Computed values

compound; space group; case; functional; result; experimental value
CoVB; Pnma; face: (1 1 2); PBEsol, with faces that a learned potential relaxed and DFT didn't; E_form of a 5 nm particle from MLFF-relaxed slabs not re-relaxed in DFT -0.366 eV atom⁻¹; -
Ta3BiO9; P2_1/m; -; r2SCAN; K0 120 GPa; -
Mg3Be4CdH16; P-4; -; r2SCAN; K0 13 GPa; -
LiBaSr2CuSc2O5Te2; I-4m2; -; r2SCAN; K0 80 GPa; -
sylvanite AuAgTe4; -; -; r2SCAN+rVV10; "ρ 7.96 g/cm^3; energy above the convex hull of competing phases -20 meV atom⁻¹; E_coh per atom 2.91 eV atom⁻¹; DOS at the Fermi level 0.04 per eV per atom"; density 8 g/cm³ (sylvanite)
Sc3BO6; Pnma; interstitial H; the study of a defect (r2SCAN, against HSE06's band edges); defect formation energy at mid-gap under the most favorable growth conditions 0.44 eV; -
ZnNi3N; Pm-3m; -; PBEsol; "ρ 8.31 g/cm^3; energy above the convex hull of competing phases -1 meV atom⁻¹; DOS at the Fermi level 0.53 per eV per atom"; -
MoTaO4; I4_1md; -; HSE06; "maximum local moment m_max 1.61 μB; saturation magnetisation μ_0M_s 0.00 T; FM stabilisation energy against the most favourable competing order -36 meV per magnetic atom"; -
Ni20Ta4Po3TeSe4; Amm2; -; r2SCAN+rVV10; cell volume per atom 16.0 Å³ per atom; -
ZrAgRbSeS2; Cmcm; -; r2SCAN+rVV10; cell volume per atom 24.8 Å³ per atom; -
Ta2HfSiB4; P-6m2; -; PBEsol; "shear modulus μ 159 GPa; elastic modulus (E) 397 GPa"; -
WFeN2; P-6m2; -; r2SCAN; "maximum local moment m_max 3.44 μB; saturation magnetisation μ_0M_s 1.17 T; magnitude of the spin polarisation P at the Fermi energy 11 %"; -
Mo3GaZn2O8; P4_32_12; -; r2SCAN+U; cell volume per atom 11.6 Å³ per atom; -
K2GeTeS2; C2/m; -; the study of doping limits (r2SCAN+rVV10, against HSE06's band edges); n-type dopability limit below the conduction-band minimum (CBM) 0.40 eV; -
Fe3CoN; Pm-3m; -; r2SCAN; ΔEf -0.02 eV atom⁻¹; -
GaMn2C; R-3m; -; r2SCAN; "ρ 7.03 g/cm^3; energy above the convex hull of competing phases 28 meV atom⁻¹; E_coh per atom 4.37 eV atom⁻¹; DOS at the Fermi level 0.27 per eV per atom"; GaMn2C (P63/mmc): density 6.96 g/cm³ (theoretical density from lattice parameters)